Relaxed structures from a DFT study of interstitial C near the interface of SiO2 on 4H-SiC(1-100)

They can include metastable forms and reference structures, such as a clean host or a free molecule. Learned potentials proposed many of the starting structures, and made any amorphous part.

A periodic cell (C161H8O138Si224, charge -2), relaxed in HSE06:
531
Lattice="12.3112 10.0772 0 -12.3112 10.0772 0 -0.1149 0.7693 25.09" pbc="T T T"
C 4.607 7.181 0.147
Si -4.681 5.169 0.211
Si 4.519 5.263 0.158
C -4.539 7.074 0.222
C 7.783 7.072 0.155
C -7.689 7.185 0.162
H -9.265 10.015 0.185
H 3.044 10.023 0.186
Si -4.687 15.242 0.161
Si 4.535 15.348 0.187
Si 1.478 5.284 0.334
C 1.492 7.173 0.253
Si -1.553 15.22 0.345
Si 1.491 15.358 0.327
C -1.559 17.113 0.338
C 1.509 17.249 0.272
Si -1.557 5.142 0.373
C -1.564 7.035 0.388
Si 6.178 7.761 1.03
Si 3.027 2.778 1.135
C -3.153 4.537 1.149
Si -9.242 7.755 1.141
Si -6.139 7.767 1.067
Si 3.065 7.754 1.129
Si -6.209 12.771 1.147
Si 3.04 12.855 1.142
C -3.156 14.62 1.128
C -6.236 14.654 1.051
C 6.082 14.65 1.073
Si -0.013 2.636 1.167
Si -3.121 2.689 1.237
C -0.009 4.527 1.197
C 3.037 4.67 1.195
Si 9.223 7.749 1.173
Si -3.09 7.757 1.219
Si -0.023 7.754 1.198
C -9.258 9.625 1.211
C -0.069 9.633 1.213
C 3.05 9.624 1.209
C 6.172 9.648 1.167
C 9.196 9.649 1.182
C -6.134 9.652 1.179
C -3.11 9.652 1.202
Si -0.008 12.726 1.171
Si -3.119 12.779 1.238
Si 6.102 12.764 1.153
C -0.005 14.611 1.19
C 3.046 14.747 1.204
Si -0.026 17.827 1.18
C -0.072 19.708 1.199
C 1.531 2.08 2.044
Si -10.809 10.264 2.044
Si -7.711 10.279 2.031
Si 4.602 10.273 2.028
C -7.755 12.177 2.014
C 1.536 12.161 2.045
C 4.56 12.172 2.022
C -1.564 2.074 2.082
Si -4.639 10.268 2.103
Si -1.58 10.263 2.109
Si 1.508 10.268 2.052
Si 7.671 10.259 2.09
Si 10.727 10.255 2.095
C -4.672 12.163 2.078
C -1.561 12.157 2.084
C 7.639 12.158 2.078
C 6.157 7.115 2.844
Si -6.197 5.215 2.887
Si -3.125 5.208 2.928
Si 6.114 5.216 2.867
C -6.157 7.115 2.868
C 3.06 7.135 2.923
Si -3.127 15.29 2.908
C -3.097 17.185 2.938
C -0.024 17.176 2.948
C 3.064 17.213 2.933
Si -0.024 5.195 2.961
Si 3.051 5.248 2.953
C -3.098 7.105 2.966
C -0.02 7.097 2.957
Si -0.025 15.277 2.953
Si 3.052 15.326 2.959
Si -1.565 2.699 3.839
Si 1.517 2.703 3.821
C -4.662 4.592 3.812
C -1.579 4.588 3.828
C 4.592 4.6 3.809
Si -4.643 7.735 3.821
Si -1.557 7.731 3.846
Si 1.521 7.744 3.829
Si 4.613 7.749 3.778
Si 7.671 7.732 3.802
Si -7.702 7.751 3.792
C -10.807 9.632 3.826
C -7.71 9.64 3.813
C 1.506 9.633 3.83
C 4.601 9.637 3.81
C 7.674 9.621 3.848
Si -7.736 12.787 3.801
Si -4.655 12.786 3.833
Si -1.565 12.783 3.84
Si 1.518 12.784 3.822
Si 4.577 12.784 3.806
Si 7.657 12.78 3.834
C -4.663 14.673 3.801
C -1.583 14.669 3.821
C 4.591 14.675 3.818
Si -1.561 17.806 3.833
Si 1.516 17.821 3.825
C 1.518 4.594 3.85
C -4.638 9.624 3.858
C -1.57 9.62 3.865
C 10.74 9.618 3.856
C 1.515 14.673 3.851
Si -0.028 0.182 4.722
C -0.025 2.08 4.715
Si -9.26 10.26 4.7
Si -6.183 10.266 4.714
Si -3.103 10.261 4.74
Si -0.025 10.262 4.726
Si 3.054 10.26 4.7
Si 6.13 10.261 4.707
Si 9.208 10.256 4.732
C -9.262 12.157 4.704
C -6.195 12.159 4.696
C -3.108 12.158 4.722
C -0.026 12.16 4.715
C 3.048 12.156 4.705
C 6.118 12.156 4.696
C 9.205 12.155 4.721
Si -4.65 5.226 5.591
Si -1.571 5.224 5.602
Si 1.51 5.226 5.62
Si 4.593 5.228 5.583
C -7.71 7.125 5.58
C -4.642 7.119 5.597
C -1.562 7.116 5.617
C 1.516 7.12 5.612
C 4.604 7.124 5.57
C 7.671 7.119 5.585
Si -4.65 15.305 5.583
Si -1.575 15.304 5.597
Si 1.506 15.305 5.62
Si 4.59 15.305 5.589
C -1.565 17.194 5.61
C 1.512 17.199 5.612
Si -0.032 2.707 6.485
C -3.104 4.596 6.485
C -0.04 4.597 6.5
C 3.057 4.597 6.497
Si -6.176 7.747 6.477
Si -3.102 7.745 6.494
Si -0.028 7.743 6.504
Si 3.064 7.742 6.48
Si 6.138 7.745 6.47
C -9.262 9.632 6.48
C -6.178 9.635 6.485
C -3.096 9.634 6.508
C -0.028 9.632 6.5
C 3.049 9.632 6.478
C 6.134 9.633 6.479
C 9.215 9.633 6.502
Si -9.266 12.784 6.473
Si -6.185 12.784 6.461
Si -3.102 12.786 6.494
Si -0.035 12.787 6.485
Si 3.043 12.784 6.472
Si 6.126 12.782 6.459
Si 9.212 12.783 6.491
C -6.188 14.671 6.466
C -3.107 14.675 6.484
C -0.044 14.676 6.5
C 3.053 14.675 6.498
C 6.122 14.67 6.468
Si -3.103 17.821 6.49
Si -0.032 17.82 6.504
Si 3.059 17.82 6.484
C -0.028 19.708 6.497
C -7.721 12.158 7.33
C 4.589 12.156 7.324
C 7.666 12.158 7.35
C -1.558 2.09 7.395
C 1.5 2.081 7.358
Si -10.802 10.263 7.374
Si -7.722 10.263 7.356
Si -4.639 10.268 7.373
Si -1.558 10.27 7.396
Si 1.509 10.265 7.373
Si 4.591 10.261 7.351
Si 7.673 10.264 7.368
Si 10.753 10.267 7.394
C -4.647 12.161 7.355
C -1.56 12.169 7.396
C 1.497 12.16 7.356
C -6.167 7.121 8.245
C 6.147 7.12 8.241
Si -6.187 15.305 8.235
Si 6.122 15.305 8.233
Si -3.101 5.231 8.263
Si -0.048 5.228 8.282
Si 3.057 5.226 8.283
C -3.1 7.125 8.268
C -0.037 7.122 8.287
C 3.066 7.12 8.266
Si -3.104 15.31 8.266
Si -0.052 15.307 8.284
Si 3.052 15.304 8.283
C -3.101 17.202 8.268
C -0.04 17.199 8.291
C 3.06 17.198 8.271
Si 1.489 2.701 9.127
C -4.655 4.599 9.091
C 1.491 4.592 9.147
Si -7.691 7.737 9.142
Si 1.517 7.747 9.146
Si 4.626 7.735 9.141
Si -4.637 7.754 9.15
C -7.716 9.621 9.122
C -4.631 9.639 9.143
C 1.502 9.634 9.15
C 4.596 9.619 9.114
C 7.681 9.637 9.136
Si -7.717 12.786 9.083
Si -4.648 12.791 9.124
Si 1.486 12.78 9.124
Si 4.593 12.786 9.074
Si 7.664 12.788 9.115
C -4.656 14.678 9.102
C 1.487 14.67 9.149
Si -1.557 2.716 9.183
C -1.583 4.609 9.21
C 4.611 4.598 9.169
Si -1.58 7.753 9.182
Si 7.676 7.751 9.155
C -10.807 9.633 9.151
C -1.553 9.642 9.173
C 10.759 9.642 9.171
Si -1.559 12.796 9.185
C -1.585 14.688 9.212
C 4.607 14.675 9.163
Si -1.584 17.829 9.191
Si 1.512 17.823 9.155
C -9.258 12.128 9.914
C 3.052 12.128 9.904
C 6.109 12.151 9.945
Si -9.252 10.231 10.012
Si 3.062 10.231 10.002
Si -6.183 10.272 9.992
Si -3.093 10.28 10.043
Si 6.129 10.268 9.984
Si 9.216 10.278 10.039
C -6.201 12.156 9.961
C -3.115 12.163 10.017
C 9.196 12.162 10.009
C -0.011 2.103 10.104
Si -0.021 10.277 10.08
C -0.014 12.18 10.102
Si -0.019 20.351 10.081
Si -4.666 5.241 10.837
Si 1.482 5.241 10.914
C -7.647 7.119 10.924
C -4.632 7.14 10.93
C 1.521 7.132 10.918
C 4.669 7.119 10.924
C 7.679 7.14 10.938
Si -4.666 15.319 10.854
Si 1.476 15.316 10.92
C 1.516 17.207 10.931
Si 4.652 5.226 10.984
Si -1.594 5.264 11.017
C -1.601 7.158 10.988
Si -1.597 15.34 11.024
Si 4.646 15.302 10.974
C -1.609 17.234 10.999
Si -9.275 12.78 11.614
Si 3.036 12.78 11.602
C 3.032 4.593 11.734
C 6.138 9.686 11.744
Si -6.242 12.766 11.718
Si 6.067 12.758 11.697
C 3.032 14.668 11.732
C -3.195 4.575 11.773
Si 3.112 7.703 11.761
Si -6.138 7.812 11.824
Si -0.025 7.774 11.792
Si 6.177 7.813 11.839
C -9.239 9.573 11.796
C 3.075 9.574 11.782
C -6.174 9.685 11.754
C -3.089 9.702 11.829
C 9.22 9.705 11.821
Si -3.102 12.769 11.79
Si 9.209 12.773 11.778
C -3.193 14.647 11.785
C 6.205 14.631 11.839
Si -0.036 17.841 11.812
Si 3.108 17.777 11.774
Si -0.009 2.762 11.924
C -0.045 4.661 11.925
Si -3.14 7.827 11.868
C -0.017 9.635 11.873
Si -0.013 12.835 11.921
C -6.102 14.637 11.871
C -0.049 14.729 11.929
Si -3.149 17.908 11.895
C -0.014 19.708 11.868
Si -7.72 10.288 12.649
Si 4.595 10.285 12.637
C 1.616 12.131 12.644
C -7.795 12.177 12.592
C -4.705 12.205 12.63
C 4.515 12.174 12.574
C 7.604 12.209 12.611
C -1.577 2.102 12.69
C 1.617 2.054 12.66
Si -10.748 10.221 12.705
Si 1.572 10.226 12.685
Si -4.663 10.34 12.661
Si 7.649 10.343 12.654
C -1.575 12.168 12.706
Si -1.548 10.298 12.787
Si 10.765 10.307 12.765
O -3.624 4.948 13.126
O -3.608 15.027 13.137
O 3.274 6.931 13.21
O 3.288 16.999 13.22
O -0.053 7.125 13.29
O -0.08 17.173 13.305
Si 2.988 5.343 13.438
O -5.929 7.512 13.448
Si 2.986 15.411 13.44
O 6.374 7.524 13.461
O -3.348 7.574 13.495
Si 7.148 14.525 13.506
O -3.373 17.675 13.519
Si 0.083 5.534 13.614
Si -5.142 14.535 13.556
Si 0.071 15.581 13.634
H -1.645 2.47 13.723
H -1.64 12.558 13.732
O 2.131 2.533 13.935
O 2.125 12.605 13.922
O -4.984 12.913 13.868
O 7.311 12.915 13.851
H 4.631 9.833 14.04
H -7.677 9.834 14.053
Si -8.542 12.873 14.132
Si 3.765 12.853 14.116
O 1.563 5.251 14.177
O -10.596 9.698 14.227
O -4.704 9.733 14.172
O 1.731 9.72 14.213
O 7.589 9.762 14.163
O 1.564 15.326 14.177
O 4.007 4.42 14.301
Si -4.662 8.107 14.327
O 10.858 9.866 14.315
O 3.999 14.477 14.304
Si 7.629 8.139 14.379
O -1.489 9.837 14.355
O -5.7 5.115 14.834
O -0.926 5.187 14.814
O -0.912 15.152 14.827
O -5.613 15.173 14.923
O -8.099 12.209 15.503
O 4.203 12.151 15.472
O 2.782 7.728 15.721
Si 1.759 8.989 15.656
Si 1.692 19.062 15.687
O 2.721 17.795 15.76
O -4.674 7.837 15.915
O 0.23 8.512 15.928
Si -1.128 9.404 15.884
O 0.158 18.598 15.939
Si -1.184 19.541 15.876
O 7.549 7.906 15.958
O -1.218 3.113 16.315
Si -0.956 4.703 16.362
O -7.275 6.398 16.421
O 5.034 6.374 16.426
O -1.248 13.126 16.421
Si -0.996 14.735 16.405
Si 6.083 15.236 16.362
O 9.773 8.949 16.49
Si -6.146 15.28 16.46
O -2.367 8.662 16.572
O 11.599 10.731 16.731
Si -8.367 7.51 16.82
Si 3.971 7.498 16.82
O -10.063 10.072 16.766
O 2.275 10.072 16.752
O -0.797 10.66 16.814
Si 4.201 12.889 16.917
O 5.478 13.855 16.945
Si -8.076 12.939 16.956
O -6.771 13.873 17.003
O 0.467 4.942 17.138
O -2.188 5.405 17.117
O -7.723 9.009 17.053
O 4.604 8.992 17.086
O 2.953 13.898 17.085
O -2.215 15.439 17.117
O 2.994 3.877 17.172
O -4.896 5.292 17.21
Si -3.811 8.352 17.231
O 0.451 14.957 17.161
Si 8.403 8.498 17.314
Si -0.602 2.072 17.398
O -4.904 15.557 17.38
Si -0.601 12.087 17.47
O 0.952 2.434 17.667
Si -8.743 10.128 17.718
Si 3.584 10.11 17.727
O 0.953 12.451 17.713
Si 1.537 13.958 17.847
Si 1.535 3.926 17.857
O 7.607 9.88 17.88
O -8.134 11.625 17.916
O 4.171 11.613 17.917
Si -3.537 5.522 18.008
O -4.527 9.633 17.966
O 3.215 7.077 18.193
Si -3.478 15.75 18.159
O 3.259 17.157 18.224
O -3.642 7.137 18.316
C -3.466 17.463 18.669
O -1.343 2.285 18.793
O -1.255 12.195 18.933
O -3.441 14.352 19.109
O -3.518 4.411 19.18
O 3.179 9.545 19.193
O -9.097 9.554 19.192
O -2.219 17.912 19.254
O 1.738 4.292 19.413
O 1.852 14.321 19.386
Si -4.281 10.202 19.506
Si 7.791 10.343 19.456
Si -8.911 7.978 19.57
Si 3.301 7.958 19.553
O -2.716 9.758 19.627
O 9.323 10.145 19.762
O -4.423 11.836 19.8
O 7.576 12.021 19.759
O -7.384 7.762 20.051
O 4.748 7.667 20.177
Si -3.753 13.324 20.303
Si 8.451 13.32 20.304
Si -1.797 19.146 20.321
Si -1.158 2.001 20.393
O 2.027 7.552 20.439
O -0.645 8.12 20.389
O 6.781 9.411 20.418
O -0.281 18.317 20.393
O -5.267 9.32 20.494
Si -1.032 12.228 20.535
O 2.302 17.582 20.615
O 11.458 10.542 20.674
Si -1.643 9.36 20.759
Si 1.072 4.227 20.888
Si 1.243 14.37 20.884
O -2.512 2.684 20.997
O 0.059 2.98 20.968
Si 6.072 8.072 21.027
O -0.779 10.703 21.049
O 0.206 13.133 21.029
O 0.329 5.676 21.099
Si 0.579 7.278 21.085
Si -6.173 8.071 21.057
O -2.412 12.842 21.1
O 0.499 15.78 21.078
Si 0.755 17.397 21.11
O -5.34 6.698 21.283
O 6.911 6.704 21.304
O -4.542 14.245 21.433
O 7.78 14.272 21.487
O 9.751 8.81 21.792
O 2.307 4.049 21.983
O -2.637 8.981 21.973
O 2.464 14.145 21.975
Si -4.497 5.649 22.194
Si -4.53 15.713 22.159
O -3.058 6.425 22.406
O -3.077 16.413 22.431
O -6.866 8.343 22.489
O 5.451 8.358 22.506
O 0.63 7.854 22.588
O 0.754 17.813 22.673
Si -2.896 17.943 22.991
Si -2.937 7.898 23.095
O 2.919 8.976 23.137
O -9.369 9.037 23.182
Si 2.687 4.469 23.494
Si 2.757 14.547 23.509
Si -7.829 8.934 23.616
Si 4.466 8.932 23.602
O -4.999 5.481 23.744
Si 1.395 8.771 23.65
O -11.574 10.266 23.688
O 0.749 10.279 23.7
O -5.05 15.513 23.715
Si 1.414 18.848 23.667
O 4.042 5.386 23.754
O -7.307 10.485 23.751
O 4.951 10.496 23.765
O 4.097 15.475 23.779
O 1.427 5.401 23.936
O -4.31 8.243 23.94
O 8.043 8.246 23.883
O -1.813 10.945 23.92
O 10.484 10.943 23.897
O -4.65 10.976 23.888
O 7.636 10.983 23.877
O 1.469 15.437 23.947
H -1.594 15.538 24.04
O -1.648 18.188 24.028
H -1.614 5.495 24.055
O -1.665 8.127 24.079
Si -0.34 1.019 24.559
O 2.837 3.242 24.59
Si -0.325 11.105 24.583
Si -6.123 11.192 24.575
Si 6.165 11.194 24.564
Si -3.232 11.285 24.625
Si 9.065 11.281 24.6
O 2.887 13.312 24.598
O -0.095 2.637 24.784
O -0.082 12.72 24.79
O -6.346 12.796 24.767
O 5.955 12.802 24.768
O -3.221 12.902 24.835
O 9.08 12.901 24.829
